With r2SCAN, we obtain for InNbO4 in P2/c (+3% shear strain between [100] and [010]) a lowest Γ-point phonon frequency excluding acoustic modes (imaginary reported as negative) of 117.2 cm⁻¹.
With PBEsol, we obtain for TiZrSi<sub>4</sub> in Amm2, No. 38 a cell volume per atom of 15.1 Å3/atom.
Calculations on Sr2PbS4 in P21/m (on the lattice of Sr2GeS4) with LDA yield a theoretical E<sub>g</sub> of 0.38 eV.
With r2SCAN, we obtain for SrCdOTe in P63mc a cell volume per atom of 26.0 Å3/atom.